compound	space group	system	functional	density of states within about 0.4 eV of the Fermi energy [states/eV per atom]
MoW3S4Te4	Pm	-	DFT (PBEsol)	0.314
Nb3TaAsP3	Cm	Ge replacing P (Ge_P) (site 3 of 3), 1 in 9	r2SCAN+D3(BJ)-ATM	0.269
alpha-Ti	P63/mmc	under +1.6% of biaxial strain in the (0001) plane	DFT (PBE)	1.225
LaPt2GeSi	P4/nmm	Ir substituting for Pt (4-fold site), 25% Ir	WC	0.498